Task: estimate the DFT (PBE) result for WOs2B (tungsten osmium boride) (space group Pnma, No. 62).
Answer: mass per unit volume 18.90 g/cc, formation energy ΔE_cp relative to the most competing phases 88 meV atom⁻¹, crystal binding energy relative to isolated atoms 7.96 eV/atom and density of states at the Fermi energy 0.59 per eV per atom

Task: estimate the r2SCAN+U+rVV10 result for Ra2MnNbO6 (radium manganese niobium oxide) (space group I4/mmm, No. 139).
Answer: heat of formation -2.93 eV/atom